When Pa2Ni6Ru2P [Amm2, orthorhombic] is calculated with r²SCAN, the formation energy from the elements is -0.52 eV atom⁻¹.

When Cu3CdGaS4 [Fmm2, orthorhombic] is calculated with r²SCAN, the formation energy from the elements is -0.47 eV atom⁻¹.

We ran PBE on ZrSiTe [P4/nmm, tetragonal] and found that its formation energy from the elements is -0.81 eV atom⁻¹.

When LaN2 [I4/mcm, tetragonal] is calculated with PBE, the formation energy from the elements is -0.41 eV atom⁻¹.

We ran r²SCAN on CsCl-type NbRu and found that its formation energy from the elements is -0.21 eV atom⁻¹.

We ran PBE on Ni2ZrSi [Fm-3m, cubic] and found that its formation energy from the elements is -0.58 eV atom⁻¹.

When SrCaZnF6 [Cmc21, orthorhombic] is calculated with LDA, the formation energy from the elements is -3.61 eV atom⁻¹.

We ran PBEsol on BeSiO3 [Aem2] and found that its formation energy from the elements is -2.82 eV atom⁻¹.

We ran HSE06+D3 on Al2CO [P-4m2] and found that its formation energy from the elements is -1.34 eV atom⁻¹.

When Pd2Pt4Si3 [C2/m, monoclinic] is calculated with r²SCAN, the formation energy from the elements is -0.73 eV atom⁻¹.

When SmVB4 [Pbam, orthorhombic] is calculated with r²SCAN, the formation energy from the elements is -0.70 eV atom⁻¹.

We ran r²SCAN on DyMgCo3Ni [R3m, rhombohedral] and found that its formation energy from the elements is -0.16 eV atom⁻¹.

When ThCr2Si2-type SrCo2Si2 is calculated with PBE, the formation energy from the elements is -0.53 eV atom⁻¹.

When TiO(SO4) [C2/c] is calculated with r2SCAN+rVV10, the formation energy from the elements is -2.23 eV atom⁻¹. In experiments on TiO(SO4) (phase not stated), the formation enthalpy is -1637 kJ/mol (298 K).

We ran rev-vdW-DF2 on HfNI [R-3m] and found that its formation energy from the elements is -1.49 eV atom⁻¹.

When Hf2Bi [C2/m] (no spin) is calculated with r2SCAN+rVV10, the formation energy from the elements is -0.21 eV atom⁻¹.

When 1T-TiTe2 is calculated with rev-vdW-DF2, the formation energy from the elements is -0.71 eV atom⁻¹. Experiment gives it a formation enthalpy of -50.9 kcal/mol.

We ran PBE on CaIr [Pm-3m] and found that its formation energy from the elements is -0.01 eV atom⁻¹.

We ran r2SCAN+rVV10 on MgMo4B4 [P-4m2] and found that its formation energy from the elements is -0.42 eV atom⁻¹.

When LaAcTh4 [P3m1, trigonal] is calculated with r2SCAN+rVV10, the formation energy from the elements is 0.05 eV atom⁻¹.

When RbLaTiO4 [Pnma, orthorhombic] is calculated with r²SCAN, the formation energy from the elements is -3.20 eV atom⁻¹.

We ran r²SCAN on hR24-WB3 [R-3m] and found that its formation energy from the elements is -0.31 eV atom⁻¹.

When K3LaF6 [P21/c, monoclinic] is calculated with r²SCAN, the formation energy from the elements is -3.52 eV atom⁻¹.

When LaNb3Mo [P4/nmm, tetragonal] (no spin) is calculated with PBE, the formation energy from the elements is 0.11 eV atom⁻¹.